DFT results

bare monoclinic HfO2(001), Cl atom (bonded to Si, and to 2 Hf of the surface; one of 2 alike) of intact adsorbed Si2Cl6, coverage 0.95 per nm² / PBEsol ΔSCF on r²SCAN+rVV10 geometries (remark: its lab check passed, but had no case like this; the surface is metastable, as it has a lower form; at best metastable, as a reacted form is lower) / core-level Cl 2p3/2 binding energy (from the vacuum level of the adsorbate-free surface, calibrated to one measured line): 204.75 eV